Simulation summary

Q: What does DFT-PBEsol give for monoclinic calcium metavanadate (space group C2/m)?
A: The high-frequency dielectric constant ε∞ is 3.87.

Q: What does DFT-HSE06 give for fluorite-type strontium fluoride (geometry optimized with r2SCAN) (remark: on the structure from r²SCAN)?
A: The high-frequency dielectric constant ε∞ is 2.10.
In the lab, SrF2 (Fm-3m) shows an electronic permittivity of 2.07 (fluorite, 80 K).

Task: estimate the PBE+U result for scheelite strontium tungstate (space group I41/a).
Answer: high-frequency dielectric constant ε∞ 3.45

Task: estimate the DFT-r2SCAN result for rock-salt magnesium sulfide (r2SCAN+rVV10 optimized structure).
Answer: high-frequency dielectric constant ε∞ 4.90
In the lab, it shows an electronic permittivity of 5.11 (rock-salt).